compound & system & theory & remark & smallest pseudocubic lattice constant [Å] & intermediate edge length of the pseudocubic cell [Å] & maximum pseudocubic lattice parameter [Å] \\
\hline
vacancy-compensated Ga-doped Hf$_{0.5}$Zr$_{0.5}$O$_2$ in the antipolar Pbca structure, 6.25% Ga on cation sites, 1.56% V_O on O sites & stress-free, one quasi-random Hf15Zr15Ga2O63 cell & DFT (PBEsol) & not checked against measurements & 4.998 & 5.059 & 5.214 \\